Calculated properties

With r²SCAN, we obtain for NbLiCsF₆ [P312] a calculated min. direct gap of 0.89 eV.
Calculations on AuNaCl₆ [C2/m] with HSE yield a calculated min. direct gap of 3.11 eV, a calculated Eg (with SOC) of 3.06 eV and a calculated minimum vertical band gap in the presence of SOC of 3.12 eV.